Q: What does r2SCAN give for the Mg_Na defect (site 1 of 2) in sodium tetrathiotantalate (I-42m, #121) (1 out of 15)?
A: The net spin moment of the cell is 0.999 μB and the largest spin moment on one atom is 0.131 μB.

Q: What does HSE06 give for a neutral Al-on-Pt antisite (next to 2 Al, 1 Ge, 4 Pt and 4 Sc) in Sc2Pt4AlGe (Amm2) (24-atom cell, from the pure elements) (remark: doubtful: it includes the strain energy of another functional's geometry)?
A: The defect formation energy is 1.27 eV.

Task: estimate the optB88-vdW result for Y4BiTe3 (Cmmm).
Answer: calculated band gap 0.00 eV

Q: What does HSE12 give for Sc6RuGa2 (P-62m)?
A: The calculated band gap is 0.00 eV.

Task: estimate the MACE-MPA-0 (machine-learned potential) result for In substituting for Tl in Tl2AlF5 (Cmcm) (1 in 8) (remark: doubtful).
Answer: substitution energy 0.43 eV

Q: What does MACE-MPA-0 (machine-learned potential) give for HfZr2Rh2NiAl3 (Amm2)?
A: The lowest optical phonon at the zone centre (negative if imaginary) is 96.20 cm⁻¹.

Q: What does r2SCAN give for the As_O defect (site 2 of 3) in Ruddlesden–Popper Sr3Ti2O7 (I4/mmm, #139) (1 out of 14)?
A: The calculated widest gap near the Fermi level is 0.478 eV and the calculated gap between filled and empty levels is 0.245 eV.
As measured, undoped Sr3Ti2O7 (layered perovskite, I4/mmm) has a band gap of 3.2 eV.

Q: What does HISS give for the N_O defect in Y4O (Pm-3m, #221) (1 out of 8)?
A: The density of states within about 0.4 eV of the Fermi level is 1.106 states/eV per atom.

Task: estimate the r2SCAN result for the Ag_Ti[0] defect (next to 8 Al, 2 Ni and 2 Ti) in Ti4NiAgAl6 (Imm2, #44) (24-atom supercell).
Answer: mean outward shift of the defect site's first shell of neighbours -0.011 Å and largest shift of a host atom 0.109 Å

Task: estimate the r²SCAN+D3(BJ)-ATM result for the Va_As[0] defect (site 1 of 4) in ordered Ga0.125Al0.875As0.5Sb0.5 (R3m, #160) (48-atom supercell).
Answer: net spin moment of the cell 1 μB and largest spin moment on one atom 0.125 μB

Q: What does r2SCAN give for a 2D sheet of ordered SnTe0.25S1.75?
A: The lattice constant a is 7.451 Å and the height between the outermost atoms is 3.336 Å.

Task: estimate the r2SCAN result for a Zr6SnBi2(10-10) slab (P-62m, #189) (13.3 Å thin film).
Answer: density of states within about 0.2 eV of the Fermi level 0.858 states/eV per atom

Task: estimate the mBEEF result for copper titanate (P-1, #2).
Answer: largest spin moment on one atom 0.666 μB

Task: estimate the r²SCAN+SOC result for BaIr4In6 (I-42m, #121) (remark: doubtful: it includes the strain energy of another functional's geometry).
Answer: energy of formation -0.30 eV per atom

Q: What does r²SCAN+D4 give for the (001) surface of Ca2MgO3 (Immm) (9.8 Å film)?
A: The electron affinity is 0.99 eV.

Q: What does HSE06 give for MnP-type molybdenum monoarsenide (Pnma, #62)?
A: The volume is 15.9 Å³ per atom.

Q: What does PET-OMAD-S (machine-learned potential) give for Al6PAs5 (Cm, #8)?
A: The elastic Debye temperature is 382.4 K.

Task: estimate the PBEsol result for the B_Si defect in reidite (zirconium silicate) (I4_1/a, #88) (1 out of 10).
Answer: substitution energy 4.18 eV

Task: estimate the HSE06 result for Ca3YZr2N6 (C2/m).
Answer: density of states within about 0.4 eV of the Fermi level 0.463 states/eV per atom

Task: estimate the HISS result for a neutral Cu vacancy in CaScCu2Ga2 (P-3m1) (36-atom cell).
Answer: density of states within about 0.4 eV of the Fermi level 0.354 states/eV per atom

Task: estimate the r2SCAN result for a GdO2(010) slab (C2/m, #12) (7.8 Å thin film).
Answer: net moment 2.33 μB per atom

Task: estimate the rev-vdW-DF2 result for the Mo_Al defect (next to 6 Al and 8 Ru) in Ru2Al3 (I4/mmm, #139) (1 out of 15).
Answer: density of states within about 0.4 eV of the Fermi level 0.256 states/eV per atom

Task: estimate the HSE06 result for a Hf5Fe4Pd(101) slab (P4/mmm, #123) (6.0 Å thin film).
Answer: density of states within about 0.2 eV of the Fermi level 0.393 states/eV per atom

Q: What does r2SCAN give for a CsNaPtAs2(100) slab (Cmcm, #63) (13.6 Å thin film)?
A: The electron affinity is 2.07 eV.

Q: What does r2SCAN give for a CoNi2Au3Sn6(100) slab (C2/m, #12) (19.0 Å thin film)?
A: The density of states within about 0.2 eV of the Fermi level is 0.549 states/eV per atom.

Q: What does r²SCAN+SOC give for a HfIr8(110) slab (I4/mmm, #139) (11.6 Å thin film)?
A: The work function is 5.25 eV.

Q: What does optB86b-vdW give for the Va_Si[0] defect (site 8 of 11) in Ge4Si11C (Pm, #6) (32 atoms per supercell, pure elements as reference) (remark: doubtful: it includes the strain energy of another functional's geometry)?
A: The defect formation energy is 2.54 eV.

Task: estimate the SG4 result for Zr5Rh4Cu (P4/mmm, #123).
Answer: calculated band gap 0.00 eV

Q: What does PBEsol give for the (010) surface of CdSnAsSb (Cc) (17.9 Å film)?
A: The electron affinity is 4.39 eV.

Task: estimate the rVV10 result for ordered InTe0.5Se0.5 (Cm, #8) (remark: doubtful: it relaxed to a cell whose proportions differ from the given one's by over 8%).
Answer: mean electron mass 0.14 electron masses

Task: estimate the SevenNet-0 (machine-learned potential) result for Ti5In4Ga (P4/mmm).
Answer: elastic constant C44 40.18 GPa, Poisson's ratio (Hill average) 0.408, longitudinal speed of sound in a polycrystal 4.312 km/s, transverse speed of sound in a polycrystal 1.702 km/s and elastic Debye temperature 217.4 K

Q: What does r2SCAN give for the Ga_P[0] defect (next to 1 Ga and 3 In) in ordered In0.5Ga0.5P (P3m1, #156) (36 atoms per supercell, pure elements as reference) (remark: doubtful)?
A: The defect formation energy is 2.39 eV.